Calculated properties

When SrNi4Si (space group No. 129) is calculated with r²SCAN, the magnetic moment per atom is 0.00 μB per atom. When VNiC (space group No. 2) is calculated with r²SCAN (remark: the magnetic order is undecided), the magnetic moment per atom is 0.21 μB per atom. When SiTe3 (space group Pna21) is calculated with r²SCAN, the magnetic moment per atom is 0.00 μB per atom. We ran r²SCAN on Zn2SiO4 (space group No. 14) and found that its magnetic moment per atom is 0.00 μB per atom. We ran r2SCAN+rVV10 on SnS3 (space group No. 166) and found that its magnetic moment per atom is 0.00 μB per atom. We ran r2SCAN+rVV10 on Ge2TaSe4 (space group C2/m) and found that its magnetic moment per atom is 0.00 μB per atom. We ran r²SCAN on Y4AgGa3 (space group No. 2) (remark: the magnetic order is undecided) and found that its magnetic moment per atom is 0.15 μB per atom. We ran r2SCAN+U on Sr2MoO4 (space group No. 14) and found that its magnetic moment per atom is 0.29 μB per atom. We ran r²SCAN on NaMn2PtAs (space group No. 129) and found that its magnetic moment per atom is 0.00 μB per atom. We ran r2SCAN+rVV10 on W6Fe7 (space group No. 166) and found that its magnetic moment per atom is 0.00 μB per atom. We ran SCAN on antifluorite Na2Se (space group No. 225) and found that its magnetic moment per atom is 0.00 μB per atom. When Sc2MoN (space group P4mm) is calculated with r²SCAN, the magnetic moment per atom is 0.00 μB per atom. We ran r2SCAN+U on NiTa2O6 (space group No. 58) (remark: the magnetic order is undecided) and found that its magnetic moment per atom is 0.00 μB per atom. When Lu2NiO5 (space group No. 19) is calculated with r2SCAN+U, the magnetic moment per atom is 0.00 μB per atom. When TiBe (space group Pm-3m) is calculated with PBEsol, the magnetic moment per atom is 0.00 μB per atom. We ran r²SCAN on Zr5GaBi (space group No. 174) and found that its magnetic moment per atom is 0.00 μB per atom. When MgTi2V2N5 (space group No. 12) is calculated with r²SCAN, the magnetic moment per atom is 0.00 μB per atom. When GeS4 (space group No. 43) is calculated with r2SCAN+rVV10, the magnetic moment per atom is 0.00 μB per atom. When SrAgAl (space group No. 51) is calculated with r²SCAN, the magnetic moment per atom is 0.00 μB per atom. When SnSb2O7 (space group No. 65) is calculated with r2SCAN+rVV10, the magnetic moment per atom is 0.00 μB per atom. When CoO(OH) (space group No. 31) is calculated with r2SCAN+rVV10, the magnetic moment per atom is 0.00 μB per atom. We ran r²SCAN on Tm2BeSi3 (space group Fmmm) (remark: 4f moments left out) and found that its magnetic moment per atom is 0.00 μB per atom. We ran r2SCAN+U on ZnV2O4 (space group No. 88) and found that its magnetic moment per atom is 0.00 μB per atom. When BiSnF5 (space group No. 5) is calculated with r2SCAN+rVV10, the magnetic moment per atom is 0.00 μB per atom.